Simulation summary

At the r²SCAN level, a neutral missing zirconium atom (v(Zr)) (next to 3 C and 3 N) in C₄N₃OZr₈ in R3̄m, rhombohedral (32-atom supercell, elemental reference states) shows a formation energy of 5.82 eV. According to LDA, bromine incorporated on the carbon sublattice (Br(C)) in AlCV₂ MAX phase in P6₃/mmc, hexagonal (1/8 substitution) (remark: doubtful: it includes the strain energy of another functional's geometry) has a substitution energy of 5.40 eV. According to r²SCAN, Ga3Al2P3Sb2 in R3m has a volume of 23.7 Å³/atom. At the r²SCAN level, half-Heusler AsHfRh(110) surface (12.7-Å-thick slab) shows a surface energy of 1.85 J/m2. At the MACE-MPA-0+D3(BJ) (machine-learned potential) level, ordered ZnAl₁.₅Ga₀.₅Se₄ in R3̄m, rhombohedral shows a transverse speed of sound in a polycrystal of 2.502 km/s and an elastic Debye temperature of 302.2 K. At the vdW-DF level, the (100) surface of α-Sr2VO4 in I4/mmm (7.6 Å film) (remark: doubtful: it includes the strain energy of another functional's geometry) shows a surface energy of 1.16 J/m2. According to HSE06, Cl₆Cs₂InK(110) surface in Fm3̄m, cubic (11.5-Å-thick slab) has an electron affinity of 2.74 eV. At the r²SCAN level, boron incorporated on the carbon sublattice (B(C)) in AlC₂V₄ in Cmcm, orthorhombic (1/12 substitution) shows a lattice constant a of 3.041 Å, a lattice constant b of 9.919 Å, a lattice constant c of 10.51 Å, a mean distance from the doped site to its 6 nearest neighbours of 2.100 Å and a change in volume per atom of 0.518 %.